Computed values

Mn12Er2P7 in No. 174
functional: r2SCAN meta-GGA
rigidity modulus: 78.9 GPa
modulus of elasticity in tension: 183 GPa
Poisson's ratio ν: 0.16
crystal density: 6.88 g/cc
bulk modulus (K): 88.5 GPa
elastic anisotropy (universal index): 0.06

Ga4YCa in No. 191
functional: r2SCAN meta-GGA
Im ε_inter at ħω = 0.5 eV: 26
Im ε_inter at ħω = 0.75 eV: 18
Im ε_inter at ħω = 1 eV: 16
Im ε_inter at ħω = 1.25 eV: 19
Im ε_inter at ħω = 1.5 eV: 21
Im ε_inter at ħω = 2 eV: 17

Al4Cu4Sr in No. 87
functional: r2SCAN meta-GGA
ρλ figure of merit along the worst transport axis: 44.0 ×10⁻¹⁶ Ω m²

Fe3WSc2 in No. 194
functional: r2SCAN meta-GGA
energy width ΔE of the hyperbolic window: 0.00 eV
average interband dielectric loss factor ε″ over the 800–2500 nm band: 45

CaSnSe2 in P4/mmm
functional: r2SCAN+rVV10
occupation n_5s per Sn atom: 1.9
DOS-weighted average of E − EF over occupied Sn 5s states: -6.52 eV
occupation n_5p per Sn atom: 1.8
occupation n_4p per Se atom: 5.0
DOS-weighted average of E − EF over occupied Se 4p states: -3.59 eV

WHgCl4 in No. 2
functional: r2SCAN+U+rVV10
E_form: -0.9 eV per atom

Ga5Ni6 in No. 12
functional: r2SCAN meta-GGA
avg. Bader charge (Ni): -0.29 e
avg. Bader charge (Ga): 0.35 e

zircon-type VTbO4
functional: r2SCAN meta-GGA
remark: 4f levels left out
calculated electronic band gap: 3.4 eV

Ca3Zn4Al7 in C2/m
functional: r2SCAN meta-GGA
stiffness matrix element C44: 55.1 GPa
stiffness matrix element C55: 37.6 GPa
stiffness matrix element C66: 42.5 GPa
stiffness matrix element C15: 3.4 GPa
stiffness matrix element C25: -3.4 GPa
stiffness matrix element C35: 1.3 GPa

Mn2CuZn12 in Pmmm
functional: r2SCAN meta-GGA
average Bader volume per Mn atom: 13.5 Å³
average Bader volume per Cu atom: 13.5 Å³
average Bader volume per Zn atom: 15.0 Å³

HgK2RbF6 in No. 14
functional: HSE06 hybrid DFT
calculated direct band gap: 1.64 eV
calculated energy gap including spin-orbit interaction: 1.67 eV

PtRhF6 in C2
functional: r2SCAN meta-GGA
modulus of the Pt atomic spin moment with SO coupling: 0.49 Bohr magnetons